DFT results

1. Li2Zn (space group Cm), neutral lithium vacancy (V_Li) (site 2 of 2), 27 atoms/cell: PBE average outward breathing displacement of the defect's nearest neighbours -0.030 Å, maximum atomic displacement in the host lattice 0.082 Å
2. NaScZn4As4 (space group P-1), neutral zinc vacancy (V_Zn) (7-fold site), 30 atoms/cell: PBEsol average outward breathing displacement of the defect's nearest neighbours -0.127 Å, maximum atomic displacement in the host lattice 0.241 Å
3. D03 Cu3Al, neutral copper vacancy (V_Cu) (next to 4 Al and 4 Cu), 32 atoms/cell: PBE average outward breathing displacement of the defect's nearest neighbours -0.106 Å, maximum atomic displacement in the host lattice 0.141 Å
4. KNaTiO3 (space group C2/c), neutral sodium vacancy (V_Na), 36 atoms/cell: PBEsol average outward breathing displacement of the defect's nearest neighbours 0.064 Å, maximum atomic displacement in the host lattice 0.262 Å
5. In2AlN3 (space group Imm2), neutral aluminum-on-indium antisite (Al_In), 30 atoms/cell: PBEsol average outward breathing displacement of the defect's nearest neighbours -0.210 Å, maximum atomic displacement in the host lattice 0.222 Å
6. CdZn2S3 (space group P3m1), neutral sulfur vacancy (V_S) (site 4 of 6), 36 atoms/cell: PBE average outward breathing displacement of the defect's nearest neighbours -0.296 Å, maximum atomic displacement in the host lattice 0.507 Å
7. WMoS2Se2 (space group Pm), neutral Mo vacancy (site 2 of 2), 24-atom cell: r2SCAN+D3(BJ) average outward breathing displacement of the defect's nearest neighbours 0.013 Å, maximum atomic displacement in the host lattice 0.471 Å
8. WSiC2 (space group P3m1), neutral C vacancy (next to 4 Si), under -0.5% of biaxial strain in the (0001) plane (on the ordered crystal's own axes), 32-atom cell: PBEsol average outward breathing displacement of the defect's nearest neighbours 0.209 Å, maximum atomic displacement in the host lattice 0.618 Å
9. millerite (NiS) (space group R3m), neutral nickel-on-sulfur antisite (Ni_S), 30 atoms/cell: PBEsol average outward breathing displacement of the defect's nearest neighbours -0.018 Å, maximum atomic displacement in the host lattice 0.389 Å
10. In2GaAlO6 (space group P-6m2), neutral indium vacancy (V_In), 30 atoms/cell: PBE average outward breathing displacement of the defect's nearest neighbours 0.249 Å, maximum atomic displacement in the host lattice 0.265 Å
11. BaCuB2O5 (space group C2), neutral oxygen vacancy (V_O) (site 1 of 3), 27 atoms/cell: PBE average outward breathing displacement of the defect's nearest neighbours -0.290 Å, maximum atomic displacement in the host lattice 0.671 Å
12. MgHgF4 (space group Cmmm), neutral F vacancy (2-fold site), under -0.8% of biaxial strain in the (100) plane ({110} on the underlying tetragonal axes), 24-atom cell: PBE average outward breathing displacement of the defect's nearest neighbours 0.200 Å, maximum atomic displacement in the host lattice 0.866 Å
13. Hf2Zr2MoC5 (space group R-3m), neutral carbon vacancy (V_C) (next to 3 Hf and 3 Mo), 30 atoms/cell: PBEsol average outward breathing displacement of the defect's nearest neighbours 0.173 Å, maximum atomic displacement in the host lattice 0.268 Å
14. In2CTe (space group R3m), neutral carbon vacancy (V_C), 28 atoms/cell: PBE average outward breathing displacement of the defect's nearest neighbours 0.102 Å, maximum atomic displacement in the host lattice 0.889 Å
15. Mg4CdSe5 (space group Cm), neutral cadmium-on-magnesium antisite (Cd_Mg) (site 3 of 4), 30 atoms/cell: r²SCAN average outward breathing displacement of the defect's nearest neighbours 0.077 Å, maximum atomic displacement in the host lattice 0.085 Å
16. SnGe3 (space group Cm), neutral Ge vacancy (site 8 of 9), 24-atom cell: PBEsol average outward breathing displacement of the defect's nearest neighbours -0.313 Å, maximum atomic displacement in the host lattice 0.575 Å
17. SnSiO4 (space group P-421m), neutral silicon vacancy (V_Si), 24 atoms/cell: LDA average outward breathing displacement of the defect's nearest neighbours 0.156 Å, maximum atomic displacement in the host lattice 0.681 Å
18. Sn7Si (space group P-43m), neutral Si vacancy, 32-atom cell: PBE average outward breathing displacement of the defect's nearest neighbours -0.515 Å, maximum atomic displacement in the host lattice 0.515 Å
19. Hf3TaSe7Te (space group P3m1), neutral Se vacancy (site 2 of 7), 36-atom cell: PBE+D3(BJ) average outward breathing displacement of the defect's nearest neighbours 0.403 Å, maximum atomic displacement in the host lattice 0.441 Å
20. In3AlAsSb3 (space group R3m), neutral arsenic-on-indium antisite (As_In) (site 1 of 3), 32 atoms/cell: PBEsol average outward breathing displacement of the defect's nearest neighbours -0.093 Å, maximum atomic displacement in the host lattice 0.302 Å
21. CsCl-type RuSi (space group Pm-3m), neutral silicon vacancy (V_Si), 32 atoms/cell: PBEsol average outward breathing displacement of the defect's nearest neighbours 0.051 Å, maximum atomic displacement in the host lattice 0.084 Å
22. NbWMo2S8 (space group Pmm2), neutral Mo vacancy (site 1 of 2), 24-atom cell: r2SCAN+D3(BJ) average outward breathing displacement of the defect's nearest neighbours 0.042 Å, maximum atomic displacement in the host lattice 0.104 Å
23. FeTeSe (space group Pmn21), neutral Fe vacancy, 24-atom cell: PBE average outward breathing displacement of the defect's nearest neighbours 0.046 Å, maximum atomic displacement in the host lattice 0.133 Å
24. wurtzite ZnSe (space group P63mc), neutral zinc-on-selenium antisite (Zn_Se), 36 atoms/cell: PBE average outward breathing displacement of the defect's nearest neighbours 0.059 Å, maximum atomic displacement in the host lattice 0.119 Å